DFT results

Formula; System; Functional; Remark; O 1s core-level binding energy shift relative to the O average in the defect-free film [eV]
amorphous InGaZnO4; "O atom (of a hydroxyl; neighbours Ga at 1.98 Å (which has 5 O), In at 2.20 Å (6 O), Zn at 2.30 Å (5 O); H at 0.969 Å; 0.97 Å from the defect) at interstitial H (charge +1; as a hydroxyl; nearest metals Zn at 2.5 Å, Ga at 2.5 Å, In at 2.6 Å, Zn at 2.6 Å and In at 2.9 Å)"; r2SCAN ΔSCF; "a learned potential made the glass; includes a lasting rearrangement of the glass; without the cell's charged background, about 0.2 eV higher per unit of positive charge"; 1.65